Computed values

WC run on Hf2Ti3N5 [R-3m], +2% uniaxial strain along [0001] finished: DOS near E_F (about ±0.2 eV) = 0.392 states/eV per atom
DFT (r2SCAN) run on GaAs [P63/mmc] finished: DOS near E_F (about ±0.2 eV) = 0.381 states/eV per atom, mean magnitude of the group velocity on the Fermi surface = 8.237 10⁵ m/s, energy relative to zinc blende = 456.7 meV/atom
revPBE run on CTi2O6 [C2, no. 5] (remark: doubtful) finished: average electron effective mass = 1.96 m_e
DFT (r2SCAN) run on Ge2MoCrTe6, sheet, +2% biaxial strain in its plane finished: maximum local spin moment = 3.130 Bohr magnetons
DFT (PBE) run on galena (lead sulfide), external pressure of 1 GPa finished: harmonic average of the effective mass of holes over crystal directions = 0.128 m_e; vs experimental value: PbS (Fm-3m) at ambient pressure: hole mass = 0.1 m_e (approximate)
DFT (PBE) run on hcp Re [P63/mmc], +3% biaxial strain in the (11-20) plane (remark: doubtful) finished: mean magnitude of the group velocity on the Fermi surface = 4.877 10⁵ m/s
rVV10 run on gallium phosphide (GaP) [P63/mmc, no. 194] finished: G_VRH = 17.87 GPa, Hill-averaged Young's modulus = 46.61 GPa, second-order elastic constant C11 = 182.0 GPa, second-order elastic constant C12 = 82.46 GPa, second-order elastic constant C13 = 2.84 GPa; vs experimental value: GaP (F-43m): shear modulus = 56 GPa (polycrystal, 298 K), Young's modulus = 140 GPa
DFT (PBE) run on niobium phosphide (NbP) [I41md, no. 109], (110) plane strained biaxially by -1.5% finished: E(ε) − E(0) = 10.27 meV/atom, average in-plane normal stress (+ tensile, − compressive) = -6.864 GPa
revPBE run on zinc-blende beryllium selenide finished: calculated min. direct gap = 4.501 eV; vs experimental value: smallest direct gap = 5.5 eV (zincblende, direct gap at zone centre)
DFT (LDA) run on KCuZrS3 [Cmcm, no. 63], (100) plane strained biaxially by +2% finished: harmonic average of the effective mass of holes over crystal directions = 0.443 m_e, E(ε) − E(0) = 6.145 meV/atom, average in-plane normal stress (+ tensile, − compressive) = 2.386 GPa
DFT (PBE) run on AgCuNiSn [F-43m, no. 216] finished: DOS near E_F (about ±0.2 eV) = 0.416 states/eV per atom, mean magnitude of the group velocity on the Fermi surface = 8.016 10⁵ m/s
PBE+U run on CsVSi2O6 [Pmn21] finished: calculated lowest unoccupied minus highest occupied band energy on the Brillouin-zone sampling grid (can exceed the band gap, 0 if smaller than 0.1 eV) = 2.05 eV